DFT results

Q: What does r2SCAN meta-GGA give for Ba2Zn3Al4Sn [P-4m2] (remark: metallic, and in good metals electrons carry most of the heat)?
A: The ratio of bulk to shear moduli (K/G) is 1.67, the longitudinal acoustic velocity is 4.35 km/s, the speed of sound (transverse waves) is 2.51 km/s, the vm is 2.79 km/s, the ΘD is 290 K and the amorphous limit of the lattice thermal conductivity is 0.64 W/(m K).

Q: What does r²SCAN+U shifted to the HSE06 gap give for YMnF7 [P2_1/c]?
A: The direct absorption edge (α = 1 μm⁻¹) is 5.34 eV, the calculated absorption onset energy minus bandgap is 0.18 eV, the direct absorption edge (α = 10 μm⁻¹) is 5.94 eV, the optical absorption coefficient for vertical transitions at a wavelength of 589 nm is 0.00 per μm and the photovoltaic efficiency limit of a 0.5 μm film from direct optical transitions is 0.0 %.

Q: What does r²SCAN + spin-orbit coupling give for BaV2O6 [C2/m]?
A: The Eg (r2SCAN+SOC) is 2.77 eV.

Q: What does r2SCAN meta-GGA give for BaSr2Pd2 [P4/mbm]?
A: The C11 is 50.4 GPa, the C12 is 24.7 GPa, the C13 is 21.1 GPa, the C33 is 49.2 GPa, the C44 is 19.1 GPa and the C66 is 20.1 GPa.

Q: What does r2SCAN meta-GGA give for Nb6Mo5Ru [Immm]?
A: The g(EF) is 0.55 per eV per atom.

Task: estimate the r²SCAN shifted to the HSE06 gap result for Fr2ThF6 [P-62m].
Answer: refractive index in the long-wavelength limit 1.59, electronic part of the relative permittivity (εel) 2.53, refractive index n (λ = 589 nm) 1.60, long-wavelength birefringence 0.016, Δn at 589 nm 0.017 and V-number 82

Task: estimate the r²SCAN+rVV10 result for C4H16B10 [C2/c].
Answer: mean C Bader volume 11.8 Å³, mean H Bader volume 9.1 Å³ and mean B Bader volume 5.8 Å³

Task: estimate the r2SCAN meta-GGA result for Heusler Ni2VAl.
Answer: Ni–Al nearest-neighbor distance 2.49 Å and Ni–V nearest-neighbor distance 2.49 Å